Computed values

[PBEsol (partly with r²SCAN force constants) + T-matrix and Boltzmann transport] Si (elemental silicon), substitutional fluorine dopant, neutral, 1 unpaired electron, F relaxed off the site, like an interstitial beside a vacancy (remark: the same calculation in r2SCAN missed its lab check; leaves out scattering by the defect's spin or reorientation; rough, as its spin state depends on the k-points; rough, as an atom is too loosely held to be harmonic): critical defect concentration for a 10% drop in κL at 300 K = 8.6e+17 cm⁻³, critical defect concentration for a 50% drop in κL at 300 K = 2.3e+19 cm⁻³